formula & functional & remark & height of the Ti atom above the outermost atomic plane (q = +1) [Å] & net atomic charge of Ti from Bader analysis, charge state +1 [e] & total magnetic moment (spin only) in charge state 0 [Bohr magnetons] & nearest-neighbor Ti–S distance in charge state 0 [Å] & height of the Ti atom above the outermost atomic plane (q = 0) [Å] & net atomic charge of Ti from Bader analysis, charge state 0 [e] \\
\hline
adsorbed Ti atom on free-standing monolayer 2H-MoS$_2$ under 2% biaxial compressive strain & hybrid DFT (HSE06) & the same atoms are lower as another defect; such sites, shapes and spins missed their lab check & 1.55 & 1.22 & 4 & 2.34 & 1.49 & 1.18 \\